Formula	Case	Method	Remark	Result
bare (100) face of TiN	WOCl4 adsorbed on a full inhibitor layer of butanethiol (bound by BuSH → C4H9S* + ½ H2; 5.6 per nm²), lateral cell area: 1.78 nm²	transition-state theory on r2SCAN+rVV10	not checked against measurements; the adsorbed precursor is ionized, so this holds only at about one per cell; the reference layer relaxed to a lower form; with estimated vibrations	Arrhenius activation energy of molecular desorption (400 °C) 0.63 eV; log10 of the prefactor of molecular desorption in s⁻¹ (400 °C) 16.7; log10 of the rate constant of molecular desorption in s⁻¹ (250 °C) 10.6; log10 of the rate constant of molecular desorption in s⁻¹ (400 °C) 12.0; log10 of the rate constant of molecular desorption in s⁻¹ (550 °C) 12.8
β-Si3N4(0001) with 6.0 OH and 6.0 NH per nm², carrying the product of O-H* + Ru(EtCp)(dmpd) → O-Ru(EtCp)* + Hdmpd	H2 adsorbed, lateral cell area: 1.50 nm²	transition-state theory on r2SCAN+rVV10	not checked against measurements; includes a rearrangement of the surface; the reference surface relaxed to a lower form; the slab has a lower form	Arrhenius activation energy of molecular desorption (250 °C) 0.48 eV; log10 of the prefactor of molecular desorption in s⁻¹ (250 °C) 15.3; log10 of the rate constant of molecular desorption in s⁻¹ (150 °C) 9.6; log10 of the rate constant of molecular desorption in s⁻¹ (250 °C) 10.7; log10 of the rate constant of molecular desorption in s⁻¹ (350 °C) 11.4; log10 of the rate constant of molecular desorption in s⁻¹ (450 °C) 11.9